Calculated properties

We ran r2SCAN meta-GGA on BaIrGa (001) in P4/nmm and found that its ionization potential is 2.08 eV.